Computed values

Compound	Space group	Method	Crystallographic density D_x [g/cc]	Energy of cohesion [eV per atom]
cubic Hf-Au-Ga compound HfAuGa	F-43m	r2SCAN	12.26	4.78